Q: What does DFT-r2SCAN give for CsRb2Au3 [P4/mmm]?
A: The minimum rubidium–gold bond distance d_min is 3.54 Å and the minimum cesium–gold bond distance d_min is 3.69 Å.

Task: estimate the r2SCAN+rVV10 result for Al1 Br5 K2 [No. 107].
Answer: minimum aluminum–bromine bond distance d_min 2.30 Å and minimum potassium–bromine bond distance d_min 3.51 Å

Q: What does DFT-r2SCAN give for La1 Pd1 Pt2 [No. 123]?
A: The minimum lanthanum–palladium bond distance d_min is 2.94 Å and the NN Pt–Pt separation is 2.94 Å.

Task: estimate the r2SCAN+U result for Na2MgCoF7 [Imma].
Answer: minimum cobalt–fluorine bond distance d_min 1.92 Å, minimum magnesium–fluorine bond distance d_min 1.92 Å and minimum sodium–fluorine bond distance d_min 2.21 Å

Q: What does DFT-r2SCAN give for Al1 Cu1 [No. 19]?
A: The minimum copper–aluminum bond distance d_min is 2.47 Å.

Q: What does DFT-r2SCAN give for MgPd6In [P-6m2]?
A: The minimum magnesium–palladium bond distance d_min is 2.79 Å, the NN Pd–Pd separation is 2.79 Å and the minimum palladium–indium bond distance d_min is 2.80 Å.

Task: estimate the r2SCAN+rVV10 result for B4 Cs2 S9 Si1 [No. 5].
Answer: minimum boron–sulfur bond distance d_min 1.79 Å, minimum silicon–sulfur bond distance d_min 2.13 Å and minimum cesium–sulfur bond distance d_min 3.48 Å

Q: What does r2SCAN+U give for Bi1 Cr1 Mg1 O5 [No. 14]?
A: The minimum chromium–oxygen bond distance d_min is 1.68 Å, the minimum magnesium–oxygen bond distance d_min is 2.02 Å and the minimum bismuth–oxygen bond distance d_min is 2.15 Å.